Calculated properties

* non-crystalline HfO2 with 6.7 surface OH groups per square nanometer, reaction AsH3 → AsH2* + H* (with the H going to the surface's O), 1.19 nm² cell: r²SCAN+rVV10 (remark: one patch of a glass that a learned potential made; other bonds change too) H-O distance at the transition state (a bond that the reaction forms) 1.27 Å, As-Hf distance at the transition state (a bond that the reaction forms) 2.94 Å, As-H distance at the transition state (a bond that the reaction breaks) 1.80 Å, lower bound on the transition state's imaginary frequency 836 cm-1, zero-point correction to the transition-state energy (relative to the separated reactants) -0.02 eV